Simulation summary

formula	space group	system	method	electronic density of states near the Fermi level (within about 0.4 eV) [states/eV per atom]
Y₅BSe₄	I4/m, tetragonal	neutral B vacancy defect, supercell size: 40 atoms	r2SCAN+SOC	0.349